Within r2SCAN + SOC, In3GaP4 (P-43m) is found to have a number density of carriers of each sign without doping at 900 K of 1.6e+16 cm^-3.